PbSn₃Co₂ (Fmm2, orthorhombic) | PET-OMat-S (machine-learned potential) | mean atomic volume 19 Å^3/atom
GaGeO₃ (P3̄1m, trigonal), uniaxial [112̄0] strain of -2.4% | DFT-LDA | mean atomic volume 12 Å^3/atom